Calculated properties

HSE06 predicts that gadolinium-doped Hf₀.₂₅Zr₀.₇₅O₂ in the polar Pca2_1 phase, Gd on 12.5% of cation sites with compensating V_O on 3.12% of O sites (stress-free, one quasi-random Zr21Hf7Gd4O62 cell, single domain, axis 1 the long one and 3 along the polarization as counted from fluorite) (remark: not checked against measurements; the polar phase is strongly distorted; a more distorted form of the stress-free polar phase is lower; linear only in small strains) has a piezoelectric constant e31 of -1.15 C/m², a piezoelectric constant e32 of -0.88 C/m², a piezoelectric constant e15 of 0.06 C/m² and a piezoelectric constant e24 of 0.92 C/m². optB88-vdW//rev-vdW-DF2 predicts that the elementary step AlH(CH₃)₂Cl* + Ti(CH₃)Cl₂* → Ti(CH₃)₂Cl₂* + AlH(CH₃)Cl* on the Al-terminated (110) surface of γ-TiAl (remark: the same calculation in rev-vdW-DF2 missed its lab check; a bond is so stretched that an adsorbate may be little more than its pieces; close to its periodic image, so may depend on the cell's size; a lower path, on which other bonds change too, may exist; the barrier may be far too high, as the path may not begin at the reactant's lowest pose; only an estimate, as no saddle converged) has an activation barrier from the separately adsorbed reactants of 0.71 eV.